Crystal; Case; Theory; Remark; Shortest adsorbate–surface N–Mo distance (N of the adsorbate, Mo of the surface) [Å]; d_min(Mo_mol–Mo_surf) [Å]; Elevation of the precursor's Mo above the highest non-hydrogen atom of the undisturbed layer [Å]; net molecular charge in the adsorbed state (Bader partitioning) [e]
bare Mo(110); "tetrakis(dimethylamido)molybdenum adsorbed on a full inhibitor layer of bis(dimethylamino)dimethylsilane (bound by SiMe2(NMe2)2 → SiC6H17N2* + ½ H2; 2.0 per nm²), less one molecule per cell,, 1.54 nm² cell"; r2SCAN+rVV10; the inhibitors move aside, over an unknown barrier; 2.22; 2.55; -2.3; -0.86